Simulation summary

Dy-doped rutile TiO<sub>2</sub> with 2 Dy replacing Ti and 1 O vacancy per 8 formula units, stress-free orthorhombic cell (Imm2), most stable ordering examined / GGA-PBEsol (remark: not checked against measurements) / lowest zone-center optical phonon (23-atom cell, no LO-TO splitting): 31 cm-1 / highest zone-center optical phonon (23-atom cell, no LO-TO splitting): 810 cm-1
(001) TiO<sub>2</sub>/SiO<sub>2</sub> SL (anatase), 1/1 cation-plane stacking, zero stress, I-4m2 symmetry / GGA-PBEsol (remark: not checked against measurements) / lowest zone-center optical phonon (12-atom cell, no LO-TO splitting): 139 cm-1 / highest zone-center optical phonon (12-atom cell, no LO-TO splitting): 876 cm-1
RP-structured Sr<sub>4</sub>Ti<sub>3</sub>O<sub>10</sub>, (001) film clamped to the lattice of SrVO3, space group Cmce / GGA-PBEsol (remark: not checked against measurements) / lowest zone-center optical phonon (34-atom cell, no LO-TO splitting): 73 cm-1 / highest zone-center optical phonon (34-atom cell, no LO-TO splitting): 855 cm-1
RP-structured Sr<sub>3</sub>Ti<sub>2</sub>O<sub>7</sub>, (001)-oriented film under +0.5% biaxial strain, space group I4/mmm / GGA-PBEsol (remark: not checked against measurements) / lowest zone-center optical phonon (24-atom cell, no LO-TO splitting): 39 cm-1 / highest zone-center optical phonon (24-atom cell, no LO-TO splitting): 802 cm-1
perovskite phase of BaZrO<sub>3</sub>, (111)-oriented film under +2% biaxial strain, space group R-3c / GGA-PBEsol (remark: not checked against measurements) / lowest zone-center optical phonon (20-atom cell, no LO-TO splitting): 49 cm-1 / highest zone-center optical phonon (20-atom cell, no LO-TO splitting): 760 cm-1
perovskite SrTiO3 with 1 La for Sr and 1 Li for Sr in 4 formula units, lowest arrangement found, stress-free, space group Cm / GGA-PBEsol (remark: not checked against measurements) / lowest zone-center optical phonon (20-atom cell, no LO-TO splitting): 60 cm-1 / highest zone-center optical phonon (20-atom cell, no LO-TO splitting): 822 cm-1
perovskite phase of CaTiO<sub>3</sub>, cell and ions fully relaxed at 0 GPa, Pnma / GGA-PBEsol (remark: not checked against measurements; its symmetry isn't settled) / lowest zone-center optical phonon (20-atom cell, no LO-TO splitting): 8 cm-1 / highest zone-center optical phonon (20-atom cell, no LO-TO splitting): 797 cm-1
8-formula-unit anatase TiO<sub>2</sub> cell containing 2 substitutional La_Ti and 2 interstitial Li_i, most stable ordering identified (P-1), optimized at zero stress / GGA-PBEsol (remark: not checked against measurements; the anatase cell is partly reconstructed) / lowest zone-center optical phonon (26-atom cell, no LO-TO splitting): 50 cm-1 / highest zone-center optical phonon (26-atom cell, no LO-TO splitting): 828 cm-1
Al-doped rutile TiO<sub>2</sub> with 2 Al replacing Ti and 1 O vacancy per 8 formula units, (100) epilayer, -1% biaxial strain, most stable atomic arrangement identified, sp. gr. P1 / GGA-PBEsol (remark: not checked against measurements) / lowest zone-center optical phonon (23-atom cell, no LO-TO splitting): 99 cm-1 / highest zone-center optical phonon (23-atom cell, no LO-TO splitting): 858 cm-1
MgO/BeO superlattice (rock salt, (110) orientation), repeat unit of 7 + 1 cation layers, cell fully relaxed in Pm symmetry / GGA-PBEsol (remark: not checked against measurements) / lowest zone-center optical phonon (32-atom cell, no LO-TO splitting): 130 cm-1 / highest zone-center optical phonon (32-atom cell, no LO-TO splitting): 967 cm-1
MgO/BeO superlattice (rock salt, (111) orientation), 1 and 1 cation planes in turn, stress-free, space group R32 / GGA-PBEsol (remark: not checked against measurements; the rock-salt cell is probably only metastable; the structure is a saddle, not a minimum; a negative frequency is imaginary) / lowest zone-center optical phonon (16-atom cell, no LO-TO splitting): -260 cm-1 / highest zone-center optical phonon (16-atom cell, no LO-TO splitting): 829 cm-1
TiO<sub>2</sub>:Al,Sb (rutile, 4 Al_Ti + 4 Sb_Ti in 8 f.u.), most stable ordering identified (P-421m), optimized at zero stress / GGA-PBEsol (remark: not checked against measurements) / lowest zone-center optical phonon (24-atom cell, no LO-TO splitting): 119 cm-1 / highest zone-center optical phonon (24-atom cell, no LO-TO splitting): 785 cm-1
rutile TiO2 with 2 Lu for Ti and 1 O vacancy in 8 formula units, lowest arrangement found, stress-free, space group Imm2 / GGA-PBEsol (remark: not checked against measurements) / lowest zone-center optical phonon (23-atom cell, no LO-TO splitting): 53 cm-1 / highest zone-center optical phonon (23-atom cell, no LO-TO splitting): 812 cm-1
rocksalt MgO with 2 Mg replaced by Be in a supercell of 16 formula units, single SQS, (001) film under +2% biaxial strain, space group P1 / GGA-PBEsol (remark: not checked against measurements) / lowest zone-center optical phonon (32-atom cell, no LO-TO splitting): 183 cm-1 / highest zone-center optical phonon (32-atom cell, no LO-TO splitting): 858 cm-1
perovskite SrTiO3, (001) film at +2% biaxial strain, space group Ima2 / GGA-PBEsol (remark: not checked against measurements) / lowest zone-center optical phonon (20-atom cell, no LO-TO splitting): 54 cm-1 / highest zone-center optical phonon (20-atom cell, no LO-TO splitting): 807 cm-1
perovskite BaSnO3, (110) film at -2% biaxial strain, space group Imma / GGA-PBEsol (remark: not checked against measurements; functionals give different space groups) / lowest zone-center optical phonon (20-atom cell, no LO-TO splitting): 76 cm-1 / highest zone-center optical phonon (20-atom cell, no LO-TO splitting): 760 cm-1